DFT results

| Crystal | Symmetry | Method | Result |
|---|---|---|---|
| orthorhombic MgRhP | Pnma | r2SCAN | ΔH_f -0.8 eV atom⁻¹ |
| tetragonal ScNi4Al8 | I4/mmm | r2SCAN | D_calc 4.60 g cm⁻³; energy relative to the most stable decomposition products 8 meV atom⁻¹; atomisation energy per atom 4.56 eV atom⁻¹; density of states at the Fermi level 0.34 per eV per atom |